Relaxed structures from a DFT study of Be on Si's site at the C core of the Lomer edge dislocation in SiC (F-43m)

They can include metastable forms and reference structures, such as a clean host or a free molecule. Learned potentials proposed many of the starting structures, and made any amorphous part.

The defect in the dipole's cell (BeC280Si279, charge -1, net moment 1 μB), relaxed in r2SCAN:
560
Lattice="15.3561 -15.482 -1.5404 15.3562 15.482 1.5401 0 0 12.3218" pbc="T T T"
Si 15.328 -13.812 -0.001
C 16.978 -12.72 -0.001
C 13.932 -12.641 -0.001
Si 15.75 -9.394 -0.001
Si 18.829 -9.439 -0.001
Si 12.737 -9.32 -0.001
Si 9.727 -9.212 -0.001
C 20.428 -8.355 -0.001
C 14.275 -8.265 -0.001
C 17.312 -8.304 -0.001
C 8.185 -8.198 -0.001
C 11.268 -8.21 -0.001
Si 6.648 -5.164 -0.001
Si 9.723 -5.164 -0.001
Si 12.73 -5.073 -0.001
Si 15.726 -4.989 -0.001
Si 18.816 -4.948 -0.001
Si 21.97 -4.88 -0.008
Si 25.074 -4.856 0.012
C 8.186 -4.178 -0.001
C 5.179 -4.06 -0.001
C 11.192 -4.06 -0.001
C 14.156 -3.907 -0.001
C 17.203 -3.861 0
C 20.32 -3.796 0
C 26.752 -3.788 0.002
C 23.508 -3.727 -0.004
Si 7.038 -1.04 -0.001
Si 9.335 -1.04 -0.001
Si 4.184 -0.675 -0.001
Si 12.192 -0.676 0
Si 1.14 -0.578 -0.001
Si 15.241 -0.58 0
Si 18.344 -0.513 0.002
Si 28.762 -0.504 -0.005
Si 21.54 -0.395 0.024
Si 25.61 -0.317 -0.033
C 15.088 -14.896 1.541
Si 14.081 -11.557 1.542
Si 17.129 -11.627 1.54
C 18.762 -10.559 1.54
C 15.669 -10.485 1.54
C 12.678 -10.374 1.54
Si 8.185 -7.187 1.54
Si 11.269 -7.19 1.54
Si 14.285 -7.196 1.54
Si 17.324 -7.191 1.54
Si 20.434 -7.201 1.54
Si 23.536 -7.2 1.54
C 6.639 -6.179 1.54
C 9.731 -6.179 1.54
C 12.773 -6.12 1.54
C 15.782 -6.083 1.54
C 18.859 -6.077 1.54
C 21.976 -6.044 1.54
Si 8.187 -3.176 1.54
Si 5.254 -3.018 1.54
Si 11.12 -3.017 1.54
Si 14.03 -2.821 1.54
Si 17.075 -2.757 1.54
Be 23.112 -2.81 1.539
Si 20.219 -2.654 1.54
Si 26.92 -2.677 1.54
C 6.773 -2.05 1.54
C 9.6 -2.049 1.54
C 3.94 -1.757 1.54
C 12.436 -1.758 1.54
C 15.445 -1.668 1.54
C 18.517 -1.609 1.54
C 28.599 -1.595 1.54
C 21.67 -1.482 1.54
C 25.729 -1.278 1.54
Si 6.24 1.439 1.54
Si 10.136 1.438 1.54
Si 3.057 1.602 1.54
Si 13.321 1.601 1.54
Si 16.41 1.665 1.54
Si 19.431 1.755 1.54
Si 27.671 1.776 1.539
Si 22.257 2.069 1.54
Si 24.835 2.081 1.54
C 8.186 2.411 1.54
C 4.785 2.658 1.54
C 11.589 2.658 1.54
C 14.754 2.761 1.54
C 17.807 2.833 1.54
C 20.702 3.04 1.54
C 26.391 3.048 1.539
C 23.542 3.315 1.54
Si 6.621 5.95 1.539
Si 9.748 5.951 1.54
Si 12.896 6.044 1.54
Si 15.979 6.085 1.54
Si 18.992 6.158 1.54
Si 22 6.269 1.54
C 8.184 7.111 1.539
C 11.295 7.132 1.54
C 14.415 7.179 1.54
C 17.454 7.215 1.539
C 20.46 7.271 1.539
Si 18.997 10.408 1.539
Si 12.905 10.534 1.539
Si 16.001 10.491 1.539
C 14.523 11.622 1.54
C 17.571 11.575 1.54
Si 15.325 -13.812 3.083
C 16.976 -12.72 3.081
C 13.93 -12.639 3.086
Si 15.749 -9.393 3.081
Si 18.829 -9.439 3.08
Si 12.737 -9.32 3.081
Si 9.726 -9.212 3.08
C 20.427 -8.355 3.081
C 14.274 -8.265 3.08
C 17.312 -8.303 3.08
C 8.185 -8.198 3.08
C 11.267 -8.21 3.08
Si 6.648 -5.164 3.08
Si 9.723 -5.164 3.08
Si 12.73 -5.073 3.08
Si 15.726 -4.989 3.08
Si 18.816 -4.947 3.08
Si 21.97 -4.88 3.087
Si 25.074 -4.856 3.067
C 8.185 -4.178 3.08
C 5.179 -4.06 3.08
C 11.192 -4.06 3.08
C 14.156 -3.907 3.08
C 17.203 -3.861 3.08
C 20.32 -3.796 3.08
C 26.752 -3.788 3.077
C 23.509 -3.726 3.083
Si 7.038 -1.04 3.08
Si 9.335 -1.04 3.08
Si 4.184 -0.675 3.08
Si 12.192 -0.676 3.08
Si 1.14 -0.578 3.081
Si 15.241 -0.58 3.08
Si 18.344 -0.513 3.078
Si 28.762 -0.503 3.084
Si 21.54 -0.395 3.055
Si 25.611 -0.317 3.112
C 5.902 0.379 3.08
C 10.472 0.378 3.08
C 2.809 0.519 3.08
C 13.567 0.518 3.08
C 16.65 0.581 3.08
C 19.743 0.681 3.083
C 27.378 0.71 3.097
C 22.726 1.05 3.079
C 24.373 1.066 3.078
Si 8.186 3.582 3.08
Si 4.91 3.765 3.08
Si 11.462 3.765 3.08
Si 14.602 3.853 3.08
Si 17.652 3.917 3.08
Si 20.608 4.091 3.079
Si 26.479 4.098 3.081
Si 23.541 4.28 3.079
C 6.596 4.785 3.08
C 9.775 4.785 3.08
C 12.966 4.924 3.08
C 16.062 4.994 3.08
C 19.053 5.104 3.08
C 22.012 5.265 3.08
C 25.072 5.266 3.08
Si 11.283 8.288 3.08
Si 14.401 8.291 3.08
Si 17.443 8.284 3.08
Si 20.457 8.291 3.08
C 9.734 9.446 3.08
C 12.862 9.408 3.08
C 15.944 9.398 3.08
C 18.953 9.361 3.08
Si 14.672 12.723 3.08
Si 17.704 12.66 3.08
C 16.293 13.817 3.08
C 15.073 -14.901 4.62
Si 14.08 -11.557 4.624
Si 17.127 -11.627 4.621
C 18.761 -10.559 4.621
C 15.668 -10.484 4.622
C 12.677 -10.373 4.621
Si 8.185 -7.187 4.62
Si 11.269 -7.189 4.62
Si 14.285 -7.196 4.62
Si 17.324 -7.191 4.621
Si 20.432 -7.205 4.623
Si 23.54 -7.202 4.621
C 6.639 -6.178 4.62
C 9.731 -6.178 4.62
C 12.773 -6.12 4.62
C 15.783 -6.083 4.621
C 18.861 -6.077 4.621
C 21.974 -6.049 4.627
Si 8.186 -3.175 4.62
Si 5.25 -3.018 4.62
Si 11.122 -3.017 4.62
Si 14.036 -2.821 4.62
Si 17.092 -2.758 4.618
Si 20.251 -2.67 4.613
Si 26.832 -2.663 4.612
Si 23.522 -2.563 4.569
C 6.771 -2.05 4.62
C 9.601 -2.049 4.62
C 3.933 -1.758 4.62
C 12.44 -1.758 4.62
C 15.457 -1.669 4.62
C 18.55 -1.61 4.619
C 28.539 -1.606 4.618
C 21.76 -1.485 4.615
C 25.33 -1.475 4.608
Si 6.239 1.438 4.62
Si 10.136 1.438 4.62
Si 3.054 1.602 4.621
Si 13.322 1.6 4.62
Si 16.411 1.664 4.62
Si 19.432 1.755 4.617
Si 27.67 1.777 4.632
Si 22.253 2.07 4.614
Si 24.833 2.084 4.621
C 8.186 2.411 4.62
C 4.784 2.657 4.62
C 11.59 2.657 4.62
C 14.755 2.76 4.621
C 17.808 2.833 4.622
C 20.7 3.042 4.62
C 26.389 3.05 4.623
C 23.54 3.316 4.619
Si 6.621 5.95 4.621
Si 9.748 5.951 4.62
Si 12.896 6.044 4.62
Si 15.979 6.085 4.62
Si 18.992 6.158 4.62
Si 22 6.269 4.62
C 8.184 7.111 4.621
C 11.295 7.132 4.62
C 14.415 7.179 4.62
C 17.454 7.215 4.62
C 20.46 7.271 4.62
Si 18.997 10.408 4.62
Si 12.905 10.534 4.621
Si 16.001 10.491 4.621
C 14.523 11.622 4.62
C 17.571 11.575 4.62
Si 15.317 -13.817 6.16
C 16.972 -12.722 6.16
C 13.92 -12.647 6.16
Si 15.75 -9.392 6.161
Si 18.829 -9.441 6.161
Si 12.736 -9.319 6.161
Si 9.725 -9.211 6.161
C 20.428 -8.356 6.163
C 14.275 -8.264 6.161
C 17.313 -8.303 6.161
C 8.185 -8.198 6.161
C 11.267 -8.209 6.161
Si 6.647 -5.164 6.16
Si 9.724 -5.163 6.16
Si 12.732 -5.073 6.16
Si 15.73 -4.988 6.16
Si 18.82 -4.948 6.159
Si 21.967 -4.879 6.157
Si 25.113 -4.875 6.154
C 8.185 -4.178 6.16
C 5.178 -4.06 6.16
C 11.194 -4.06 6.16
C 14.16 -3.907 6.16
C 17.21 -3.86 6.16
C 20.335 -3.792 6.16
C 26.749 -3.787 6.158
C 23.542 -3.687 6.157
Si 7.037 -1.04 6.16
Si 9.335 -1.039 6.16
Si 4.179 -0.676 6.16
Si 12.195 -0.676 6.16
Si 1.128 -0.58 6.16
Si 15.247 -0.582 6.16
Si 18.353 -0.517 6.159
Si 28.735 -0.513 6.16
Si 21.551 -0.376 6.153
Si 25.534 -0.372 6.156
C 5.899 0.378 6.16
C 10.474 0.378 6.16
C 2.803 0.517 6.16
C 13.571 0.517 6.16
C 16.658 0.578 6.16
C 19.756 0.672 6.16
C 27.335 0.68 6.161
C 22.724 1.062 6.16
C 24.363 1.065 6.16
Si 8.186 3.581 6.161
Si 4.909 3.765 6.161
Si 11.463 3.765 6.16
Si 14.603 3.853 6.161
Si 17.653 3.917 6.161
Si 20.608 4.092 6.159
Si 26.477 4.1 6.162
Si 23.541 4.28 6.16
C 6.596 4.784 6.161
C 9.776 4.785 6.161
C 12.967 4.924 6.16
C 16.063 4.994 6.161
C 19.053 5.105 6.16
C 22.011 5.265 6.16
C 25.071 5.267 6.161
Si 11.286 8.286 6.159
Si 14.402 8.291 6.16
Si 17.443 8.284 6.161
Si 20.457 8.291 6.16
C 9.742 9.448 6.157
C 12.864 9.408 6.161
C 15.944 9.398 6.161
C 18.953 9.362 6.161
Si 14.639 12.725 6.159
Si 17.693 12.661 6.16
C 16.273 13.815 6.159
C 15.073 -14.901 7.701
Si 14.08 -11.557 7.697
Si 17.127 -11.628 7.699
C 18.76 -10.561 7.7
C 15.668 -10.485 7.699
C 12.677 -10.373 7.7
Si 8.185 -7.186 7.701
Si 11.27 -7.189 7.701
Si 14.286 -7.195 7.701
Si 17.326 -7.19 7.701
Si 20.435 -7.202 7.701
Si 23.542 -7.203 7.7
C 6.639 -6.178 7.701
C 9.731 -6.178 7.701
C 12.774 -6.119 7.701
C 15.785 -6.082 7.701
C 18.865 -6.075 7.701
C 21.986 -6.035 7.701
Si 8.186 -3.175 7.701
Si 5.25 -3.017 7.701
Si 11.122 -3.017 7.701
Si 14.038 -2.821 7.701
Si 17.095 -2.759 7.701
Si 20.256 -2.669 7.701
Si 26.829 -2.667 7.7
Si 23.539 -2.545 7.701
C 6.77 -2.05 7.7
C 9.601 -2.049 7.701
C 3.931 -1.758 7.701
C 12.442 -1.758 7.701
C 15.46 -1.67 7.701
C 18.555 -1.612 7.701
C 28.531 -1.608 7.7
C 21.768 -1.483 7.701
C 25.317 -1.48 7.701
Si 6.237 1.437 7.7
Si 10.138 1.437 7.7
Si 3.051 1.601 7.701
Si 13.324 1.6 7.7
Si 16.414 1.662 7.701
Si 19.436 1.753 7.701
Si 27.652 1.759 7.7
Si 22.253 2.076 7.701
Si 24.832 2.079 7.701
C 8.186 2.41 7.7
C 4.782 2.656 7.7
C 11.591 2.657 7.7
C 14.758 2.759 7.701
C 17.812 2.83 7.701
C 20.7 3.043 7.701
C 26.386 3.047 7.7
C 23.542 3.316 7.701
Si 6.622 5.949 7.701
Si 9.75 5.95 7.701
Si 12.898 6.043 7.701
Si 15.98 6.086 7.701
Si 18.992 6.158 7.701
Si 22 6.269 7.701
C 8.186 7.111 7.702
C 11.297 7.131 7.701
C 14.415 7.179 7.701
C 17.454 7.216 7.701
C 20.46 7.272 7.701
Si 18.995 10.408 7.7
Si 12.906 10.537 7.699
Si 15.998 10.493 7.7
C 14.518 11.624 7.7
C 17.568 11.576 7.7
Si 15.324 -13.812 9.238
C 16.976 -12.721 9.24
C 13.93 -12.639 9.235
Si 15.75 -9.394 9.24
Si 18.829 -9.441 9.239
Si 12.737 -9.32 9.24
Si 9.726 -9.212 9.241
C 20.428 -8.356 9.238
C 14.275 -8.265 9.24
C 17.313 -8.304 9.24
C 8.185 -8.198 9.241
C 11.267 -8.21 9.241
Si 6.647 -5.164 9.241
Si 9.724 -5.163 9.241
Si 12.732 -5.073 9.241
Si 15.73 -4.988 9.241
Si 18.82 -4.948 9.242
Si 21.967 -4.879 9.244
Si 25.113 -4.875 9.247
C 8.185 -4.178 9.241
C 5.178 -4.06 9.241
C 11.194 -4.06 9.241
C 14.16 -3.907 9.241
C 17.21 -3.86 9.241
C 20.335 -3.792 9.241
C 26.748 -3.787 9.243
C 23.542 -3.687 9.244
Si 7.037 -1.04 9.241
Si 9.335 -1.039 9.241
Si 4.179 -0.676 9.241
Si 12.195 -0.676 9.241
Si 1.128 -0.58 9.241
Si 15.247 -0.582 9.241
Si 18.353 -0.517 9.243
Si 28.735 -0.513 9.241
Si 21.551 -0.376 9.248
Si 25.534 -0.372 9.245
C 5.899 0.378 9.241
C 10.474 0.378 9.241
C 2.803 0.517 9.241
C 13.571 0.517 9.241
C 16.658 0.578 9.241
C 19.756 0.672 9.242
C 27.334 0.68 9.24
C 22.724 1.062 9.242
C 24.363 1.065 9.242
Si 8.186 3.581 9.241
Si 4.909 3.764 9.24
Si 11.464 3.764 9.241
Si 14.603 3.852 9.24
Si 17.653 3.916 9.24
Si 20.608 4.092 9.242
Si 26.477 4.099 9.239
Si 23.541 4.28 9.241
C 6.596 4.784 9.241
C 9.776 4.784 9.241
C 12.967 4.923 9.24
C 16.063 4.994 9.24
C 19.053 5.104 9.241
C 22.011 5.265 9.241
C 25.071 5.266 9.24
Si 11.29 8.283 9.241
Si 14.402 8.291 9.241
Si 17.442 8.284 9.241
Si 20.457 8.292 9.241
C 12.863 9.41 9.241
C 15.943 9.4 9.241
C 18.953 9.362 9.241
C 9.741 9.45 9.241
Si 14.634 12.725 9.241
Si 17.69 12.661 9.241
C 16.269 13.814 9.241
C 15.088 -14.896 10.78
Si 14.081 -11.557 10.779
Si 17.129 -11.627 10.78
C 18.762 -10.559 10.78
C 15.669 -10.485 10.78
C 12.678 -10.374 10.78
Si 8.185 -7.187 10.781
Si 11.27 -7.189 10.781
Si 14.285 -7.196 10.781
Si 17.324 -7.191 10.78
Si 20.432 -7.205 10.778
Si 23.54 -7.202 10.78
C 6.639 -6.179 10.781
C 9.731 -6.179 10.781
C 12.774 -6.12 10.781
C 15.783 -6.083 10.781
C 18.861 -6.077 10.78
C 21.974 -6.049 10.774
Si 8.186 -3.175 10.781
Si 5.25 -3.018 10.781
Si 11.122 -3.017 10.781
Si 14.037 -2.821 10.781
Si 17.092 -2.758 10.783
Si 20.252 -2.67 10.788
Si 26.832 -2.663 10.788
Si 23.522 -2.563 10.833
C 6.771 -2.05 10.781
C 9.601 -2.049 10.781
C 3.933 -1.758 10.781
C 12.44 -1.758 10.781
C 15.457 -1.669 10.781
C 18.55 -1.61 10.782
C 28.539 -1.606 10.783
C 21.76 -1.486 10.786
C 25.33 -1.475 10.793
Si 6.239 1.438 10.781
Si 10.137 1.437 10.781
Si 3.054 1.602 10.78
Si 13.322 1.6 10.781
Si 16.411 1.664 10.781
Si 19.432 1.755 10.784
Si 27.67 1.777 10.769
Si 22.253 2.07 10.788
Si 24.833 2.083 10.78
C 8.186 2.41 10.781
C 4.784 2.657 10.781
C 11.59 2.657 10.781
C 14.756 2.76 10.781
C 17.808 2.832 10.78
C 20.7 3.042 10.782
C 26.389 3.05 10.778
C 23.54 3.316 10.782
Si 6.622 5.949 10.78
Si 9.75 5.95 10.781
Si 12.898 6.043 10.781
Si 15.98 6.085 10.781
Si 18.992 6.158 10.781
Si 22 6.269 10.781
C 8.186 7.111 10.78
C 11.297 7.131 10.781
C 14.415 7.179 10.781
C 17.454 7.215 10.781
C 20.46 7.271 10.781
Si 18.995 10.408 10.781
Si 12.906 10.537 10.782
Si 15.998 10.493 10.781
C 14.518 11.624 10.781
C 17.568 11.576 10.781
C 5.902 0.379 12.321
C 10.473 0.378 12.321
C 2.809 0.519 12.321
C 13.567 0.518 12.321
C 16.651 0.58 12.321
C 19.743 0.681 12.318
C 27.378 0.71 12.304
C 22.726 1.05 12.323
C 24.373 1.066 12.323
Si 8.186 3.582 12.321
Si 4.91 3.765 12.321
Si 11.463 3.765 12.321
Si 14.602 3.853 12.321
Si 17.653 3.917 12.321
Si 20.608 4.091 12.322
Si 26.479 4.098 12.32
Si 23.541 4.28 12.322
C 6.596 4.784 12.321
C 9.776 4.785 12.321
C 12.966 4.924 12.321
C 16.062 4.994 12.321
C 19.053 5.104 12.321
C 22.012 5.265 12.321
C 25.072 5.266 12.321
Si 11.286 8.286 12.322
Si 14.402 8.291 12.321
Si 17.443 8.284 12.321
Si 20.457 8.291 12.321
C 9.741 9.448 12.324
C 12.864 9.408 12.32
C 15.944 9.398 12.32
C 18.953 9.362 12.321
Si 14.638 12.725 12.322
Si 17.693 12.661 12.321
C 16.273 13.815 12.322
